Computed values

formula & symmetry & case & method & remark & result \\
\hline
Hf2SSeTe2 & Pm, No. 6 & - & r²SCAN+rVV10 & - & DOS within ~0.2 eV of E_F 0.085 states/eV per atom \\
Mo2Nb2Ru & I4/mmm, No. 139 & - & r2SCAN & - & DOS within ~0.2 eV of E_F 0.706 states/eV per atom; directionally averaged bare plasma frequency 4.915 eV; intraband plasma frequency ω_p (E ∥ ab) 5.201 eV; bare c-axis plasma frequency ω_p,c 4.287 eV; ρ_0λ averaged over transport directions 11.03 10⁻¹⁶ Ω m²; ab-plane ρ × λ 9.922 10⁻¹⁶ Ω m² \\
Au2Ta & I4/mmm, No. 139 & - & PBEsol & - & DOS within ~0.2 eV of E_F 0.687 states/eV per atom; Fermi-surface average of v_F 3.858 10⁵ m/s \\
AgEuFS & P4/nmm, No. 129 & - & LDA (VWN) & - & DOS within ~0.2 eV of E_F 2.723 states/eV per atom; spin polarisation near the Fermi level 97.94 %; largest local magnetic moment (spin contribution) 6.702 μB \\
IrLa & R-3m, No. 166 & lattice fixed to that of LaCo & PBEsol & - & DOS within ~0.2 eV of E_F 0.566 states/eV per atom; Fermi-surface average of v_F 3.229 10⁵ m/s \\
N2OZr6 & P-31m, No. 162 & - & PBEsol & - & DOS within ~0.2 eV of E_F 0.849 states/eV per atom; polycrystalline shear modulus in the Voigt-Reuss-Hill approximation 68.70 GPa; E_VRH 180.9 GPa; elastic stiffness coefficient c11 316.5 GPa; elastic stiffness coefficient c12 74.90 GPa; elastic stiffness coefficient c13 95.50 GPa \\
Ir2LaZn2 & I4/mmm, No. 139 & - & LDA & - & DOS within ~0.2 eV of E_F 0.436 states/eV per atom \\
CaPtPb2O6 & Cmmm & +4.5% uniaxial strain along [100] & WC & doubtful: the average over energy may be far from the value at the Fermi level itself, and can even change the other way & DOS within ~0.2 eV of E_F 0.236 states/eV per atom \\
Al4BaGa2 & Cmmm, No. 65 & - & HSE06 & - & DOS within ~0.2 eV of E_F 0.316 states/eV per atom \\
L12 NbRu3 & - & [001] axis strained uniaxially by -1% & HSE06 & - & DOS within ~0.2 eV of E_F 0.881 states/eV per atom; Fermi-surface average of v_F 6.057 10⁵ m/s; strain energy per atom 1.109 meV atom⁻¹; tension-positive uniaxial stress -2.344 GPa \\
N3Nb4 & Cmmm, No. 65 & - & HSE06 & - & DOS within ~0.2 eV of E_F 0.361 states/eV per atom \\
Ta2Nb2GeSi & P4mm & - & HSEsol & - & DOS within ~0.2 eV of E_F 0.364 states/eV per atom \\
CNTaW & P-6m2, No. 187 & - & MS1 & - & DOS within ~0.2 eV of E_F 0.162 states/eV per atom \\
Mo2V3 & R-3m, No. 166 & [0001] axis strained uniaxially by -2.25% & TM & doubtful: the cell isn't fully relaxed & DOS within ~0.2 eV of E_F 1.039 states/eV per atom; strain energy per atom 3.263 meV atom⁻¹; tension-positive uniaxial stress -2.231 GPa \\
Al3CuMo4 & P3m1, No. 156 & - & BLYP & - & DOS within ~0.2 eV of E_F 0.798 states/eV per atom \\
CuRh2Sn & Fm-3m, No. 225 & lattice fixed to that of Rh2CuGe & rSCAN & - & DOS within ~0.2 eV of E_F 0.329 states/eV per atom; Fermi-surface average of v_F 5.992 10⁵ m/s \\